Computed values

Crystal  System  Functional  Result
fifth intermediate in the aqueous oxidation of the Si-Si bond of SiF3-SiF3 (a cluster model of silicon) by H2O2  3 further explicit waters, etchant at 1 mol/L, multistep oxidation; at this point: adduct  B3LYP-D4/C-PCM  Si-Si distance (bond to the leaving group) 2.376 Å
third transition state in the aqueous cleavage of the Si-Si bond of Si(OH)F-Si on an edge of a ten-atom cage cut from silicon and capped with H, as on a (100) face (a cluster model of silicon) by water (helped by H3PO4)  3 further explicit waters, etchant at 1 mol/L, associative path; at this point: H transfer  B3LYP-D4/C-PCM  Si-Si distance (bond to the leaving group) 4.132 Å; magnitude of the imaginary frequency 864 cm-1
intermediate in the aqueous oxidation of the Si-Si bond of SiF-Si at a corner of a ten-atom cage cut from silicon and capped with H, as on a (111) face (a cluster model of silicon) by HO2⁻  3 further explicit waters, etchant at 1 mol/L, multistep oxidation; at this point: with the bond whole  B3LYP-D4/C-PCM  Si-Si distance (bond to the leaving group) 2.341 Å
TS2, oxidation of Si-Si by the HO2⁻ ion in water, cluster Si(SiH3)(OH)2-SiH3 (silicon model)  4 further explicit waters, etchant at 1 mol/L, multistep oxidation; at this point: Si-O forms, Si-Si breaks, O-O breaks and H transfer  B3LYP-D4/C-PCM  Si-Si distance (bond to the leaving group) 2.490 Å; magnitude of the imaginary frequency 411 cm-1
the third intermediate in the aqueous cleavage of the Si-Si bond of SiH3-SiH3 (a cluster model of silicon) by F⁻  4 further explicit waters, etchant at 1 mol/L, associative path; at this point: with the bond broken and a new group on the center  B3LYP-D4/C-PCM  Si-Si distance (bond to the leaving group) 4.602 Å
the second intermediate in the aqueous cleavage of the Si-Si bond of Si(OH)3-Si(SiH3)(GeH3)2 (a cluster model of SiGe) by HF  3 further explicit waters, etchant at 1 mol/L, associative path; at this point: with the bond broken and a new group on the center  B3LYP-D4/C-PCM  Si-Si distance (bond to the leaving group) 4.309 Å; Si-F distance (new bond) 1.606 Å; angle between the new bond and the bond to the leaving group 125 degrees
second transition state in the aqueous oxidation of the Si-Si bond of SiF-Si at a corner of a ten-atom cage cut from silicon and capped with H, as on a (111) face (a cluster model of silicon) by peracetic acid with HF  3 further explicit waters, etchant at 1 mol/L, its parts already together, multistep oxidation; at this point: Si-O forms, Si-Si breaks, O-O breaks and 2 H transfers  B3LYP-D4/C-PCM  Si-Si distance (bond to the leaving group) 2.440 Å; magnitude of the imaginary frequency 324 cm-1
the second intermediate in the aqueous cleavage of the Si-Si bond of SiF3-SiH2CH3 (a cluster model of carbon-doped silicon) by HF2⁻  3 further explicit waters, etchant at 1 mol/L, associative path; at this point: adduct  B3LYP-D4/C-PCM  Si-Si distance (bond to the leaving group) 2.377 Å